DFT results

| compound | symmetry | functional | calculated optical absorption onset relative to E_g [eV] | direct absorption edge (α = 10 μm⁻¹) [eV] | direct optical absorption coefficient α at λ = 589 nm [per μm] | ideal solar cell efficiency η (thickness L = 0.5 μm, direct absorption) [%] |
|---|---|---|---|---|---|---|
| orthorhombic NaCuZrSe₂S | #63 | r2SCAN shifted to the HSE06 gap | 0.13 | 2.20 | 8.3 | 28.6 |
| monoclinic ZnMoF₆ | #12 | r2SCAN+U shifted to the HSE06 gap | 2.74 | 5.87 | 0.00 | 1.1 |